First-principles data

Crystal	Space group	System	Functional	Remark	Result
Ba2CuAgF12	C2/m	-	SG4	-	energy of formation -2.0 eV per atom
Cd2Zn3S2Se3	Imm2	-	r2SCAN meta-GGA	-	energy of formation -0.8 eV per atom
Cs2K2Na4Te3Se	Pm	-	HSE06 hybrid DFT	-	calculated band gap 2.6 eV
BiGaTeO6	P312	Ge substituting for Ga, 1 in 6	r2SCAN meta-GGA	-	lattice constant a 5.169 Å; lattice constant c 5.034 Å; mean distance from the doped site to its 6 nearest neighbours 1.905 Å; change in volume per atom 0.720 %
La6In2Sb	-	(10-10) slab, thickness ≈ 8 Å, indices referred to the ordered cell, Zn substituted for the outermost In	AM05	-	density of states within about 0.2 eV of the Fermi level 1.578 states/eV per atom
ε1-copper germanide (100) surface	Pmmn	d_slab = 4.2 Å	WC	-	density of states within about 0.2 eV of the Fermi level 0.402 states/eV per atom
MgV5Ru6	Immm	-	DFT (PBEsol)	without LO-TO splitting	top optical phonon 380 cm⁻¹
scheelite-type zirconium silicate	-	hydrogen substituting for oxygen, 1 of 16 replaced	optPBE-vdW	doubtful: it includes the strain energy of another functional's geometry	substitution energy 6.1 eV
TiIr2Ga (100) surface	I4/mmm	d_slab = 8.1 Å	r2SCAN meta-GGA	doubtful	density of states within about 0.2 eV of the Fermi level 0.611 states/eV per atom
WMoS2Se2	Pmc2_1	2D slab, 1-layer-thick film	HSE06+D3(BJ)	-	mean electron mass 0.36 electron masses
Y2CuGa	-	(110) film, about 7 Å thick, with Au for the outermost Ga	r2SCAN meta-GGA	-	work function 3.4 eV
Rb2NaRhF6 (110) surface	Fm-3m	d_slab = 6.0 Å	DFT-LDA	-	electron affinity 3.1 eV
NiCdF6	R-3	Zn substituting for Cd, 1 in 4	DFT (PBEsol)	-	onset of strong absorption (10 per μm) 1.661 eV; refractive index at 193 nm 1.037; extinction coefficient at 193 nm 0.359
TiMoC	-	(11-20) slab, ca. 8 Å thick, outermost titanium exchanged for aluminum	HSE06 hybrid DFT	-	calculated band gap 0.0 eV
Cu8Sb	-	(110) slab, ca. 11 Å thick, outermost copper exchanged for gold	DFT-LDA	-	work function 5.6 eV
Sc5SnTe5	C2/m	(100) surface, 12.2 Å film	r2SCAN+SOC	-	density of states within about 0.2 eV of the Fermi level 0.417 states/eV per atom
Ti4IrCo	P4/mmm	-	r2SCAN meta-GGA	-	density of states within about 0.4 eV of the Fermi level 0.692 states/eV per atom; spin polarisation near the Fermi level 4.21 %; largest spin moment on one atom 1.232 μB
Sr3Ir2Ga4	C2/m	(010) surface, 4.5 Å film	HSE06 hybrid DFT	-	calculated band gap 0.0 eV
half-Heusler ZrRuSb (110) surface	-	d_slab = 15.5 Å	r2SCAN meta-GGA	-	work function 3.9 eV
NbW3S6Se2	Imm2	As substituting for Se, 1 in 4	rVV10	-	substitution energy 1.5 eV
Zr3MoRh2	P4/mmm	titanium substituting for zirconium (14-fold site), 1 of 12 replaced	HISS	-	density of states within about 0.4 eV of the Fermi level 0.440 states/eV per atom
chalcopyrite silver aluminum selenide	-	sodium substituting for silver, 1 of 10 replaced	MACE-MPA-0+D3(BJ) (machine-learned potential)	-	substitution energy -1.7 eV
Sc4ZrRh5 (101) surface	P4/mmm	d_slab = 12.4 Å	vdW-DF	-	work function 3.0 eV
Sc4GeC2Bi	P-6m2	boron substituting for carbon, 1 of 8 replaced	vdW-DF2	doubtful: the cells may differ in a second way, such as a distortion that only some of them made, so their differences needn't come from the stated change	density of states within about 0.4 eV of the Fermi level 0.347 states/eV per atom